Computed values

MgCdS2 (space group Pmc21) by hybrid DFT (HSE06) → calculated smallest direct gap 3.247 eV